First-principles data

non-crystalline SiO₂ on top of a single MoS₂ monolayer, S atom (bonded to 3 Mo at 2.38 to 2.40 Å; 2.2 Å from the defect's centre; 1.6 Å into the monolayer MoS2 from the interface) at an S vacancy with added 2 F (charge 0; 0.8 Å into the monolayer MoS2 from the interface) in a stack by PBEsol ΔSCF on HSE06+D3(BJ) geometries (remark: atoms' shifts narrowly missed their lab check; one small model of the interface) -> S 2p CLS referenced to the mean line inside the monolayer MoS₂ without the defect 0.05 eV, initial-state part of the S 2p shift (relative to the mean line inside the monolayer MoS2 without the defect) 0.10 eV, final-state (screening) part of the S 2p shift (relative to the mean line inside the monolayer MoS2 without the defect) -0.05 eV
monoclinic HfO₂, oxygen-site carbon next to oxygen-site sulfur, charge +2, on the O site with 3 Hf at 2.04 to 2.14 Å, atom: S with 1 C at 1.84 Å and 6 Hf at 2.41 to 3.35 Å, part of the defect by PBEsol ΔSCF on r2SCAN geometries (remark: such values missed their lab check, which had only other elements) -> S 2p XPS chemical shift vs. S on the O site (q = 0) 1.71 eV
beta-Ga2O3 (C2/m), Be on Ga's site next to S on O's site, charge +1, on the Ga site with 4 O at 1.84 to 1.87 Å and the O site with 3 Ga at 1.84 to 1.94 Å, atom: S with 1 O at 1.71 Å, 1 Be at 2.14 Å and 2 Ga at 2.34 to 2.61 Å, part of the defect by r2SCAN ΔSCF (remark: such values missed their lab check, which had only other elements) -> S 2p XPS chemical shift vs. S on the O site (q = 0) 2.19 eV, initial-state contribution to the S 2p core-level shift relative to substitutional S on the O site in charge state 0 2.05 eV, S 2p XPS shift due to final-state effects (referenced to sulfur substituting for oxygen in the 0 charge state) 0.14 eV
non-crystalline Al₂O₃ on top of a single MoS₂ monolayer, S atom (bonded to 3 Mo at 2.35 to 2.36 Å; 3.1 Å from the defect's centre; 1.5 Å into the monolayer MoS2 from the other interface) at an S vacancy (charge 0; 1.6 Å into the monolayer MoS2 from the interface) in a stack by HSE06 ΔSCF on HSE06+D3(BJ) geometries (remark: atoms' shifts narrowly missed their lab check; one small model of the interface) -> XPS binding-energy shift of S 2p from the same atom's defect-free value -0.02 eV